When Co replacing Nb in B-niobium pentoxide (space group C2/c) is calculated with HSE, the dNN(Co–O) at q = -2 is 1.77 Å, the displacement of Co from the lattice site in charge state -2 is 0.10 Å, the dNN(Co–O) at q = -3 is 1.99 Å and the displacement of Co from the lattice site in charge state -3 is 0.15 Å.